Calculated properties

We ran DFT-r2SCAN on Ti$_6$TaMo$_2$ (space group C2/m) and found that its zz component of the Ta electric-field-gradient tensor in its principal axis system is 9.06 ×10²¹ V/m², its quadrupole asymmetry parameter for tantalum is 0.55, its magnitude of the Ta quadrupole coupling constant is 694 MHz, its highest nuclear quadrupole resonance frequency of tantalum is 144 MHz, its zz component of the Mo electric-field-gradient tensor in its principal axis system is 4.20 ×10²¹ V/m² and its quadrupole asymmetry parameter for molybdenum is 0.81.
When La2Th2S7 (space group Imm2) is calculated with r2SCAN shifted to the HSE06 gap, the long-wavelength refractive index is 2.72, the high-frequency dielectric constant ε$_∞$ is 7.40, the RI at 589 nm is 2.95, the long-wavelength refractive-index anisotropy is 0.029, the birefringence at 589 nm is 0.035 and the direct absorption edge (α = 1 μm⁻¹) is 2.56 eV.
When Pa3Pd2Si4 (space group C2/m) is calculated with DFT-r2SCAN, the average atomic basin volume of protactinium from Bader analysis is 21.0 Å³, the average atomic basin volume of palladium from Bader analysis is 20.1 Å³ and the average atomic basin volume of silicon from Bader analysis is 17.4 Å³.
We ran DFT-r2SCAN on Ba$_2$LaVO$_6$ (space group Fm$\bar{3}$m) and found that its mean atomic volume is 15.2 Å³ per atom.